First-principles data

monoclinic HfO2 in P21/c, substitutional Sn impurity at the Hf site paired with a substitutional Al impurity at the Hf site, charge -1, atom: Sn with 7 O at 2.04 to 2.60 Å, part of the defect; PBEsol ΔSCF on r2SCAN geometries (remark: such values missed their lab check, which had only other elements); core-level Sn 3d binding-energy shift (relative to Sn on Hf's site at charge 0) -0.11 eV